Calculated properties

Task: estimate the DFT-r2SCAN result for tetragonal Cu2ZnGaS4 (No. 121).
Answer: EFG tensor eigenvalue Vzz for S 5.33 ×10²¹ V/m², quadrupole asymmetry parameter for sulfur 0.16, magnitude of CQ(S) 8.94 MHz and highest ν_NQR(S) 4.49 MHz

Q: What does DFT-r2SCAN give for La2Zr3Ge4 (P21/c)?
A: The EFG tensor eigenvalue Vzz for La is 8.72 ×10²¹ V/m², the quadrupole asymmetry parameter for lanthanum is 0.42, the magnitude of CQ(La) is 43.4 MHz and the highest ν_NQR(La) is 9.14 MHz.

Task: estimate the DFT-r2SCAN result for Ti10CrBi4Sb (I422).
Answer: D(EF) 0.79 per eV per atom

Task: estimate the r²SCAN+U+rVV10 result for monoclinic TlV2Br6 (No. 12).
Answer: DOS(EF) (with SOC) 0.43 per eV per atom

Q: What does DFT-HSE06 give for keatite (SiO2) (No. 96)?
A: The computed band gap is 7.57 eV.
Experimentally, SiO2 (hexagonal, P3121) has a band gap of 8.9 eV (direct).

Q: What does r²SCAN+rVV10 give for orthorhombic CdBi2 (No. 58)?
A: The mean net atomic charge of Cd from Bader analysis is 0.20 e and the mean net atomic charge of Bi from Bader analysis is -0.10 e.

Q: What does DFT-r2SCAN give for tetragonal TiFeNi6 (No. 123)?
A: The B0 is 213 GPa.

Task: estimate the DFT-r2SCAN result for hexagonal GdRu2 (No. 194).
Answer: ⟨V_Bader⟩(Gd) 16.2 Å^3 and ⟨V_Bader⟩(Ru) 18.8 Å^3